Q: What does DFT (r2SCAN) give for TiV2Si6 [#21]?
A: The electronic density of states near the Fermi level (within about 0.4 eV) is 0.349 states/eV per atom.

Task: estimate the DFT (r2SCAN) result for the (10-10) surface of Sc3AsS2 [P-3m1] (12.9 Å film).
Answer: average nearest-neighbor distance 2.560 Å, film thickness (nucleus to nucleus) 11.74 Å and shortest nearest-neighbor distance 2.468 Å

Task: estimate the PET-OMat-S (machine-learned potential) result for Fe3RhCo2 [#123].
Answer: formation energy from the elements -0.04 eV per atom

Task: estimate the DFT (r2SCAN) result for Mn2RhGa [F-43m] (remark: not the ground state).
Answer: electronic density of states near the Fermi level (within about 0.4 eV) 0.286 states/eV per atom, spin polarization near the Fermi level 38.65 % and maximum atom-resolved spin moment 3.985 μB